Calculated properties

compound	system	method	remark	shortest N-Ga bond distance [angstrom]	longest N–Ga bond length [angstrom]	N–In bond length to the adsorbate [angstrom]
bare GaN(10-10) surface	surface N atom (bonded to 3 Ga, and to In of the adsorbate; level with the adsorbate-free surface's top heavy atom) beside intact adsorbed InMe3, θ = 1.01 nm⁻²	r²SCAN+rVV10	at best metastable, as a reacted form is lower	1.85	1.93	2.32